Task: estimate the ωB97M-V/SMD//B3LYP-D4 with no outer waters result for the uncharged aqueous species [Ce(SO4)(OH)(H2O)6] (dodecahedral, doublet, ligand bound by 1 sulfuryl O; ligand, in any protonation state: sulfate).
Answer: Wiberg bond order from Ce to the ligand's sulfuryl O 0.41, bond order between cerium and coordinated OH⁻ from Wiberg analysis 0.84, minimum cerium–water Wiberg bond index 0.23 and greatest Ce–Ow Wiberg index among the water ligands 0.27